First-principles data

- monoclinic NiGa₂P₃ in Cm: r²SCAN mean distance from the Ga site to its 4 nearest neighbours 2.352 Å
- monoclinic ordered In₀.₆Ga₀.₄As₀.₄Sb₀.₆ in Cm: r²SCAN mean distance from the Ga site to its 4 nearest neighbours 2.615 Å